Computed values

r2SCAN+rVV10 run on ordered Ga0.5Al0.5Sb (P-4m2), point defect Cr_Ga, atomically ordered alloy finished: unpaired electrons (charge 0) = 3, unpaired electrons (charge -1) = 4, unpaired electrons (charge -2) = 5, local moment on the Cr atom (charge 0, in its PAW sphere) = 3.22 μB, local moment on the Cr atom (charge -1, in its PAW sphere) = 3.40 μB, local moment on the Cr atom (charge -2, in its PAW sphere) = 3.57 μB
RPBE//rev-vdW-DF2 run on Cu(P(CH3)3)(acac) adsorbed on Al-terminated θ-CuAl2(001) precovered with 8.2 O per nm², 1.83 nm² cell, acac: acetylacetonate (remark: the same calculation in rev-vdW-DF2 missed its lab check on clean surfaces; the surface itself rearranges; the layer rearranges into a lower form than its reference; it may split as it lands; a bond is so stretched that an adsorbate may be little more than its pieces; the search may have missed a lower arrangement of the layer; it binds differently on the clean surface) finished: change in adsorption energy from the clean surface (positive if weaker) = 0.62 eV
PBE0-D3(BJ)//ωB97X-D3(BJ) run on entrance complex for the Al(CH3CH)(C2H5)2 + HF abstraction channel of the gas-phase F + Al(C2H5)3 reaction, total electron spin 1/2 (remark: not checked against measurements) finished: enthalpy at 298 K relative to the separated reactants = -386.7 kJ/mol
r2SCAN-D4//ωB97X-D3(BJ) run on the gas-phase dissociation YCp2H → YCpH + Cp (remark: not checked against measurements) finished: bond dissociation energy at 0 K = 4.43 eV